## ordered LiCl$_{0.75}$Br$_{0.25}$ [Cmmm], neutral antisite Cl on the Li sublattice (ClLi) (next to 1 Br and 5 Cl), 32-site supercell, all Δμ = 0 relative to the elemental phases
GGA-PBEsol results
remark: doubtful: it includes the strain energy of another functional's geometry
ΔE$_f$: 4.29 eV

## SnGeSi6 [P-42m], neutral Ge vacancy, 32-atom cell
GGA-PBE results
calculated energy separation between the highest filled and lowest empty states: 0.000 eV